DFT results

1. Si₂Cl₆ on hydroxylated wurtzite-phase ZnO(0001) carrying 5.6 μ-OH groups per nm², adsorbed without dissociation, 0.92/nm²: r2SCAN+rVV10 (remark: the slab has an unscreened polarization field; at best metastable, as a reacted form is lower in r2SCAN+rVV10; a bond of the surface opens) shortest adsorbate–surface Si–O distance 1.68 Å, shortest H-bond distance r(H···Cl), surface O-H donor 2.28 Å, largest Δr(Si–Cl) upon adsorption 0.220 Å, largest Δr(Si–Si) upon adsorption 0.042 Å